Relaxed structures from a DFT study of Hf on Zr's site next to Mg on Zr's site in ZrO2 (P21/c)

They can include metastable forms, forms that only their symmetry keeps from distorting, and reference structures, such as a clean host or a free molecule. Many lattices were held, and may come from another functional. Learned potentials proposed many of the starting structures, and made any amorphous part.

A supercell with the defect (1 Hf, 1 Mg, 96 O and 46 Zr atoms), relaxed in r2SCAN:
144
Lattice="-4.2917 -10.4497 -5.2508 4.2917 -10.4497 5.2508 -11.1685 5.2249 5.2802" pbc="T T T"
Zr -3.41 -10.227 -3.726
O -4.969 -9.089 -2.731
O -4.502 -11.782 -2.489
O -4.47 -6.533 -2.516
O -2.569 -4.26 -1.905
O -2.605 -14.764 -1.837
O -7.735 -9.468 -1.846
O -2.637 -9.542 -1.828
Zr -6.075 -10.672 -1.502
Zr -6.055 -5.44 -1.503
Zr -3.821 -13.287 -1.1
Zr -8.968 -8.036 -1.053
Zr -3.823 -8.041 -1.102
O -2.122 -17.367 -0.769
O -2.116 -12.155 -0.774
O -7.277 -12.142 -0.77
O -12.421 -6.924 -0.761
O -2.112 -6.924 -0.805
O -7.352 -6.767 -0.559
O -0.245 -19.627 -0.125
O -5.376 -14.404 -0.108
O -0.217 -14.397 -0.143
O -10.53 -9.161 -0.102
O -5.404 -9.159 -0.087
O -0.235 -9.183 -0.121
O -5.376 -3.959 -0.12
O -0.237 -3.956 -0.12
O -10.546 -3.934 -0.089
O -4.916 -11.716 0.135
O -4.915 -6.509 0.108
O -10.087 -6.48 0.164
O -3.019 -13.996 0.784
O -8.152 -8.81 0.78
O -3.045 -8.742 0.79
O -8.134 -3.636 0.772
O -13.373 -3.498 0.828
O -3.032 -3.533 0.769
Zr -1.33 -18.06 1.109
Zr -6.484 -12.85 1.115
Zr -1.328 -12.842 1.103
Zr -11.662 -7.596 1.122
Zr -1.331 -7.62 1.112
Zr -11.658 -2.381 1.12
Zr -6.466 -2.411 1.13
Zr -1.347 -2.395 1.111
Zr -6.436 -7.658 1.152
Zr -4.248 -15.462 1.535
Zr 0.939 -15.404 1.48
Zr -9.383 -10.25 1.526
Zr -4.236 -10.234 1.548
Zr 0.918 -10.24 1.505
Zr 0.903 -5.018 1.528
Zr -4.251 0.232 1.536
Zr -9.45 -4.96 1.604
Zr -4.262 -5.015 1.555
O -2.534 -6.133 1.846
O -2.581 -16.652 1.915
O -7.687 -11.38 1.864
O -2.54 -11.363 1.85
O -12.889 -6.125 1.86
O -7.69 -0.936 1.862
O -2.55 -0.906 1.856
O -7.984 -6.505 2.23
O -5.811 -14.347 2.525
O -0.648 -14.333 2.491
O -10.971 -9.107 2.514
O -5.828 -9.138 2.54
O -0.665 -9.111 2.508
O -11.012 -3.889 2.516
O -5.782 -3.851 2.519
O -0.662 -3.881 2.512
O -5.82 1.344 2.522
O -0.193 -11.786 2.743
O -5.368 -6.56 2.694
O -5.355 -17.011 2.777
O -10.505 -11.807 2.759
O -5.342 -11.805 2.768
O -10.594 -6.559 2.762
O -0.194 -6.566 2.76
O -10.514 -1.344 2.772
O -5.331 -1.332 2.774
O -8.631 -14.765 3.427
O -3.442 -14.735 3.385
O -8.657 -9.595 3.432
O 1.684 -9.553 3.395
O -3.487 -9.526 3.434
O -8.629 -4.26 3.378
O -3.458 -4.298 3.42
O -8.614 0.903 3.436
Zr -6.924 -15.885 3.749
Zr -12.081 -10.687 3.745
Zr -1.784 -10.663 3.745
O -8.043 -6.877 3.674
Zr -1.777 -5.446 3.742
Mg -6.841 -5.209 3.742
Zr -6.918 -10.684 3.752
Zr -12.109 -5.435 3.77
Zr -12.07 -0.225 3.765
Zr -6.901 -0.219 3.754
Zr 0.481 -13.276 4.147
Zr -9.873 -8.069 4.067
Zr -4.742 -7.998 4.149
Zr -9.834 -13.288 4.165
Zr -4.667 -13.299 4.165
Zr 0.471 -8.069 4.151
Zr -9.801 -2.848 4.166
Hf -4.688 -2.846 4.169
Zr -9.818 2.382 4.199
O -8.121 -12.171 4.48
O -2.979 -12.155 4.491
O 2.182 -12.147 4.452
O -3.007 -6.913 4.479
O -8.12 -1.684 4.498
O -1.102 -9.177 5.14
O -6.278 -9.179 5.159
O -6.204 -3.913 5.175
O -10.932 -11.707 5.397
O -5.77 -11.727 5.395
O -0.626 -11.723 5.384
O -10.908 -6.506 5.376
O -5.865 -6.539 5.421
O -0.642 -6.505 5.385
O -10.947 -1.267 5.411
O -5.756 -1.27 5.378
O -10.945 3.953 5.413
O -9.002 -8.619 5.932
O 1.262 -8.762 6.021
O -3.876 -3.54 6.039
O -3.925 -8.739 6.053
O -9.058 -3.513 6.063
O -9.059 1.7 6.072
Zr -2.216 -7.617 6.373
Zr -7.331 -2.416 6.36
Zr -7.255 -7.662 6.468
Zr -5.077 -10.249 6.789
Zr -5.128 -5.005 6.759
O -8.509 -6.126 7.031
O -8.536 -11.297 7.076
O -3.413 -6.135 7.108
O -8.556 -0.914 7.119
O -6.651 -9.112 7.802
O -6.683 -3.901 7.784
O -6.202 -6.574 8.06
Zr -7.779 -5.438 9.003
